HfTi7 (space group P-6m2), slab: large by r2SCAN → adsorption energy of Cl by r2SCAN -3.05 eV, adsorption energy of OH by r2SCAN -2.96 eV, adsorption energy of Cl less that of OH by r2SCAN -0.09 eV
titanium(II) sulfide (TiS) (space group P6̄m2), (112̄0) face, slab: large by r2SCAN → adsorption energy of Cl by r2SCAN -2.70 eV, adsorption energy of OH by r2SCAN -2.39 eV, adsorption energy of Cl less that of OH by r2SCAN -0.31 eV
(311)-oriented cubic Laves phase HfCr₂ surface, slab: large by r2SCAN → adsorption energy of Cl by r2SCAN -2.87 eV, adsorption energy of OH by r2SCAN -2.54 eV, adsorption energy of Cl less that of OH by r2SCAN -0.33 eV
(0001)-oriented Ni₃Pt₅ surface (space group P3̄m1), slab: large by r2SCAN → adsorption energy of Cl by r2SCAN -0.21 eV
(0001)-oriented TiBeC surface (space group P6₃/mmc), slab: large by r2SCAN → adsorption energy of Cl by r2SCAN -3.34 eV, adsorption energy of OH by r2SCAN -3.08 eV, adsorption energy of Cl less that of OH by r2SCAN -0.26 eV
(001)-oriented Ti₂MnAl surface (space group Pmma), slab: large by r2SCAN → adsorption energy of Cl by r2SCAN -2.04 eV, adsorption energy of OH by r2SCAN -1.95 eV, adsorption energy of Cl less that of OH by r2SCAN -0.09 eV
TiBeGa (space group P63/mmc), (10-14) surface, slab: large by r2SCAN → adsorption energy of Cl by r2SCAN -2.43 eV, adsorption energy of OH by r2SCAN -2.21 eV, adsorption energy of Cl less that of OH by r2SCAN -0.22 eV
Sc₃MgCu₈ (space group P3m1) by r2SCAN (remark: −2.15 eV on another face) → adsorption energy of Cl by r2SCAN -2.88 eV